Calculated properties

Compound & Case & Theory & Remark & pre-modification mean ICOHP of the back bonds to Ti that survive, at surface Si that becomes bonded to 4 added N [eV] & Final-state average ICOHP of the unbroken back bonds to Ti of surface Si atoms having 4 added N neighbors [eV] \\
\hline
reconstructed C54 TiSi$_2$(001) slab with 15.3 N per nm² adsorbed & 1.57 nm² cell & r2SCAN+rVV10 & a rebuilt layer, which a real surface needn't reach; from a provisional projection & -2.13 & -0.42 \\